Simulation summary

tetragonal Pb2CsCl5, (0 0 1)-oriented surface, terminated by a half-occupied layer of Cs over 2 Cl, from the bulk band edges by HSE06 hybrid DFT -> ionization potential 5.93 eV
NaBr·2H2O (P21/c), (1 0 0)-oriented surface, terminated by 2 H over Br, from the bulk band edges by HSE06 hybrid DFT -> ionization potential 7.07 eV
NbTbBa2O6 (I4/m), (0 0 1)-oriented surface, terminated by TbNbO4 over O, from the bulk band edges by r2SCAN meta-GGA (remark: 4f levels left out) -> ionization potential 5.57 eV
SnCuNd3S7 (P63), (0001)-oriented surface, terminated by a half-occupied layer of S over S, from the bulk band edges by r2SCAN meta-GGA (remark: 4f levels left out) -> ionization potential 5.57 eV
Hg2AgBSe4 (I-4), (1 0 2)-oriented surface, terminated by Se over AgHg2BSe2, from the bulk band edges by r²SCAN+rVV10 -> ionization potential 5.44 eV
GaCu2BSe4 (I-4), (1 0 2)-oriented surface, terminated by Se over Cu2GaBSe2, from the bulk band edges by HSE06 hybrid DFT -> ionization potential 5.65 eV
Ca2Sr2SbAsO (I4mm), (1 1 0)-oriented surface, terminated by a half-occupied layer of Ca over Sr2SbAsO, from the bulk band edges by HSE06 hybrid DFT -> ionization potential 2.79 eV
NiSO4 (Cmcm), (0 0 1)-oriented surface, terminated by a half-occupied layer of Ni over O, from the bulk band edges by HSE06 hybrid DFT -> ionization potential 7.44 eV
CaNb2O3(PO4)2 (C2/c), (010) surface, ending in 2 O over 2 O, from the bulk band edges by r2SCAN meta-GGA -> ionization potential 8.56 eV
GaBe2CuSe4 (I-42m), (0 0 1)-oriented surface, terminated by a half-occupied layer of Be over 2 Se, from the bulk band edges by HSE06 hybrid DFT -> ionization potential 5.66 eV
MnSn5Se6 (C2/m), (131) surface, ending in Se over MnSn5Se4, from the bulk band edges by r²SCAN+rVV10 -> ionization potential 4.15 eV
ZnTiN2 (Pna21), (100) surface, ending in ZnTiN2 over ZnTiN2, from the bulk band edges by HSE06 hybrid DFT -> ionization potential 5.25 eV
CaLi2GeO4 (I-42m), (0 0 1)-oriented surface, terminated by a half-occupied layer of Li over 2 O, from the bulk band edges by r2SCAN meta-GGA -> ionization potential 5.34 eV
orthorhombic FeTmO3, (0 0 1)-oriented surface, terminated by O over 2 O and Tm, from the bulk band edges by r²SCAN+U (remark: 4f levels left out) -> ionization potential 5.55 eV
WPO4F (C2/c), (0 0 1)-oriented surface, terminated by O over O and W, from the bulk band edges by HSE06 hybrid DFT -> ionization potential 7.88 eV
Zn2Ge3O8 (P4332), (1 0 0)-oriented surface, terminated by a half-occupied layer of Zn over Ge3O8, 2 Zn, Ge3O8, 2 Zn, Ge3O8 and 2 Zn, from the bulk band edges by HSE06 hybrid DFT -> ionization potential 8.81 eV